Calculated properties

- added gallium atom in amorphous SiO2 of normal density made by bond switching, charge state q = +3, electron chemical potential at midgap, average over the cells' most stable sites: r²SCAN+rVV10 on r²SCAN geometries (remark: not checked against measurements; the glass is a bond-switching model) solution energy referenced to bulk Ga 6.86 eV, dissolution energy with respect to a free Ga atom 3.82 eV
- Ti2N [P42/mnm], gold interstitial defect (Au_i): DFT-r2SCAN (remark: not checked against measurements) solution energy of Au relative to bulk Au 4.87 eV
- amorphous Si4O5N2, one HCl molecule, at one cell's lowest site, centred 3.14 Å from the nearest atom of the undisturbed glass, closest contact H to O 1.89 Å: rev-vdW-DF2 on r²SCAN+rVV10 geometries (remark: not checked against measurements; a learned potential made the glass; for the intact gas, which may also react with the glass) gas insertion energy E_ins (w.r.t. the free gas, negative for binding) -0.44 eV
- W [Pm-3n], substitutional ruthenium (Ru_W), most stable of the symmetry-inequivalent sites: DFT-r2SCAN (remark: not checked against measurements) solution energy of Ru relative to bulk Ru -0.02 eV
- hydrogenated amorphous silicon carbonitride (a-SiCN:H, 39 at.% H, Si36N22C28H54 cell), one CO2 molecule, deepest energy well in a single cell, centered 1.87 Å from the closest atom of the undisturbed matrix, with a closest contact of 2.57 Å between O and H: r²SCAN on r²SCAN+rVV10 geometries (remark: not checked against measurements; the glass is a bond-switching model; for the intact gas, which may also react with the glass) gas insertion energy E_ins (w.r.t. the free gas, negative for binding) -0.07 eV
- Ga2O3 with an amorphous structure, one He atom, deepest energy well in a single cell, centered 2.44 Å from the closest atom of the undisturbed matrix, with a closest contact of 2.46 Å between He and Ga: rev-vdW-DF2 on r²SCAN+rVV10 geometries (remark: not checked against measurements; a learned potential made the glass) gas insertion energy E_ins (w.r.t. the free gas, negative for binding) 0.25 eV
- Nb [Im-3m], substitutional copper (Cu_Nb): DFT-r2SCAN (remark: not checked against measurements) solution energy of Cu relative to bulk Cu 0.41 eV
- Cu_i in amorphous GeSe2, charge state q = -1, electron chemical potential at midgap, average over the cells' most stable sites: PBEsol on r²SCAN geometries (remark: not checked against measurements; a learned potential made the glass; the guest binds to a flaw of the glass in some cells) solution energy referenced to bulk Cu -0.05 eV, dissolution energy with respect to a free Cu atom -4.12 eV
- CuAl2 [I4/mcm], Ti on Al's site, rich limits set by the pure elements or spontaneous vacancies, ignoring other compounds: DFT-r2SCAN (remark: not checked against measurements) solution energy of Ti under Cu-rich conditions, relative to bulk Ti -0.58 eV, solution energy of Ti under Al-rich conditions, relative to bulk Ti -0.34 eV
- Ta2N [P-31m, #162], substitutional Au on the N site, most favorable crystallographically distinct site: DFT-r2SCAN (remark: not checked against measurements) E_sol(Au) vs. bulk Au and N2 8.87 eV
- Ir_i in amorphous Al2O3, charge 0 e, most stable site in each amorphous cell, cell-averaged: r²SCAN+rVV10 on r²SCAN geometries (remark: not checked against measurements; a learned potential made the glass) solution energy referenced to bulk Ir 4.33 eV, dissolution energy with respect to a free Ir atom -3.24 eV
- an extra K atom in amorphous LaAlO3, charge +1, Fermi level at mid-gap, mean over cells' lowest sites: DD-PBE0 on r²SCAN geometries (remark: not checked against measurements; a learned potential made the glass) dissolution energy with respect to a free K atom -1.66 eV